First-principles data

We ran PBE0@PBE on a 2D sheet of Ga4TeSeS2 and found that its calculated bandgap is 2.88 eV. When Ag11CuSn4 (Pmm2, orthorhombic) ((001) biaxial strain, ε = -2.4%) is calculated with DFT-PBE, the maximum distance from Sn to its first-shell neighbors is 3.141 Å and the strain along the (001) plane normal is 2.942 %.